formula & symmetry & system & method & isotropic hyperfine parameter a for ¹¹B [MHz] & axial part b of the boron-11 hyperfine tensor (where A∥ = a + 2b) [MHz] & e²qQ/h for ¹¹B [MHz] & spin density integrated over the atom's Voronoi cell [electrons] \\
\hline
BN & F-43m & C on N's site next to O on N's site, charge +1, spin 1/2, about C1 symmetry, nucleus: B with 3 N at 1.56 to 1.59 Å and 1 C at 1.57 Å, 1.57 Å from the atom with the most spin & PBEsol on HSE06 geometries & -6.44 & 1.40 & -1.28 & 0.006 \\